A Si–vacancy defect pair (Si(Zr)–V(Zr)) in monoclinic zirconia was studied in DFT-r2SCAN (remark: the host may rearrange around Si_Zr–v_Zr(0)), where its metastable E(0/1−) - E_VBM equals 1.10 eV. A Mg–N defect pair (Mg(Hf)–N(O)) in m-hafnium oxide was studied in PBE0, where its metastable E(2−/3−) - E_VBM equals 2.95 eV. A Si–W defect pair (Si(Hf)–W(Hf)) in ordered Hf₀.₅Zr₀.₅O₂ [Pc] (an ordered alloy) was studied in DFT-HSE06, where its metastable E(1−/2−) - E_VBM equals 5.09 eV, its metastable E_CBM - E(1−/2−) equals 0.49 eV, its metastable E(4−/5−) - E_VBM equals 5.47 eV and its metastable E_CBM - E(4−/5−) equals 0.11 eV. Within DFT-r2SCAN, an interstitial H atom in corundum (alumina) is found to have a metastable E(1+/0) - E_VBM of 5.10 eV and a metastable E(0/1−) - E_VBM of 4.18 eV.